Calculations on a single Cl adatom on bare rutile TiO2(110) with transition-state theory on rev-vdW-DF2 with r2SCAN+rVV10's prefactor (remark: the same calculation in r2SCAN+rVV10 missed its lab check on barriers; depends on the slab's thickness) yield a jump rate per path along the easiest diffusion direction at 25 °C of 560000 s⁻¹, a jump rate per path along the easiest diffusion direction at 100 °C of 1.3e+07 s⁻¹, a jump rate per path along the easiest diffusion direction at 250 °C of 4.9e+08 s⁻¹ and a jump rate per path along the easiest diffusion direction at 400 °C of 3.7e+09 s⁻¹.
With r2SCAN+rVV10, we obtain for the AlN(0001) surface precovered with 3/4 ML NH2 and 1/4 ML NH3 atop Al, with 2.0 HF per nm² then adsorbed (1.00 nm^2 surface supercell) (remark: the polar slab has an unscreened field) a mean Bader charge of added F bonded to 1 Al of -0.90 e and a mean F-Al bond distance for added F coordinated to 1 Al of 1.711 Å.
Calculations on Te on S's site beside a vacancy of S in the same plane in free-standing monolayer 2H-WS2 with hybrid DFT (HSE06) (remark: not checked against measurements) yield a formation energy of the neutral defect relative to solid Te and α-S of 4.27 eV.
Calculations on Zn/Ti co-substituted wurtzite Al0.67Sc0.33N with cation-site fractions of 8.33% Zn and 8.33% Ti (no applied stress, one quasirandom Al24Sc16Ti4Zn4N48 supercell, single-domain homogeneous reversal by way of the h-BN-type structure) with HSE06 on r2SCAN+rVV10 geometries yield a calculated band gap (at the transition state) of 1.99 eV.